DFT results

orthorhombic Pca2_1 Hf₀.₅Zr₀.₅O₂ with Al and Sc on 3.12% and 3.12% of the cation sites and compensating V_O on 1.56% of the O sites, stress-free, one quasi-random Hf15Zr15AlScO63 cell, single domain, axis 1 the long one and 3 along the polarization as counted from fluorite by PBEsol (remark: not checked against measurements) -> d33 -2.1 pm/V, d31 -3.3 pm/V, d32 -2.3 pm/V, d15 -2.9 pm/V, d24 9.7 pm/V, clamped-film piezoelectric coefficient d33,f along c -3.76 pm/V